DFT results

Compound  Symmetry  Case  Functional  Result
AlAsO₄  Cmmm, No. 65  -  HSE06  computed minimum direct band gap 3.577 eV
B2 CoGa  Pm-3m  +6.75% shear strain between [001] and [110]  HSE06  lowest optical-branch frequency at the BZ center (negative for an imaginary mode) 199.0 cm-1
ordered Ba₀.₅Ca₀.₅RhGe  P4mm, No. 99  -  PET-OMat-S (machine-learned potential)  G_H 29.96 GPa; Hill-averaged Young's modulus 73.32 GPa; elastic tensor component C11 105.7 GPa; elastic tensor component C12 34.15 GPa; elastic tensor component C13 25.40 GPa; elastic tensor component C33 48.51 GPa
ordered Ge₀.₃Si₀.₇  R3m, No. 160  -  HSE06  formation energy 0.0 eV/atom